First-principles data

Within BLYP, GaB₂NP₂ (#156) is found to have a V/N of 12 Å^3/atom.
Within PBEsol, Fr₂Rb₄I₅Br (#12) is found to have a V/N of 50 Å^3/atom.
MgScInZn (Pmmm) was studied in HSE06, where its incompressibility equals 63 GPa.
CrRh₂Sn (#139) (+1% strain applied along the [110] axis) was studied in TM, where its net spin moment equals 0.0 Bohr magnetons per atom.
Au₅SiSb (#123) was studied in PBEsol, where its elastic constant C33 equals 179.4 GPa, its elastic constant C44 equals 30.93 GPa, its Poisson's ratio (Voigt–Reuss–Hill average) equals 0.402, its polycrystalline longitudinal sound velocity equals 3.435 km s⁻¹, its transverse elastic wave velocity in the polycrystal equals 1.392 km s⁻¹ and its Θ_D (elastic) equals 178.0 K.
Within LDA, Sc₂SiGeSe₆ (#146) (biaxial ε_∥ = -3%, (0001) plane) is found to have a strain energy E_s of 16.40 meV per atom and a mean biaxial stress (tension positive) of -3.906 GPa.
AgGaO₂ (#122) (+2.4% strain applied along the [110] axis) was studied in r2SCAN, where its strain energy E_s equals 1.744 meV per atom and its uniaxial stress (+ tensile, − compressive) equals 1.710 GPa.
Sr₂V₂O₇ (#12) (in the unit cell of Ba₂V₂O₇) was studied in r2SCAN, where its mean nearest-neighbor separation equals 1.876 angstrom and its average Sr-site bond length (6 nearest neighbors) equals 2.640 angstrom.
Within r2SCAN, γ-P3N5 (Imm2) (at 4 GPa) is found to have a first-shell N bond distance (max.) of 1.735 angstrom and a relative change in volume ΔV/V_0 of -2.940 %.
Within PET-OMAD-S (machine-learned potential), ordered GaP₀.₂Sb₀.₈ (#8) is found to have a Θ_D (elastic) of 257.1 K.
Cs₂TeO₃ (#150) was studied in r²SCAN+D3(BJ), where its lowest q = 0 optical phonon frequency ν_opt (minus sign if imaginary) equals 47.32 1/cm, its mean electronic dielectric constant ε_∞ equals 2.850, its n_∞ (orientational average) equals 1.688 and its optical birefringence (extraordinary minus ordinary) equals -0.036.
Ca₂TeI₂ (#166) was studied in optB88-vdW, where its lowest q = 0 optical phonon frequency ν_opt (minus sign if imaginary) equals 48.18 1/cm.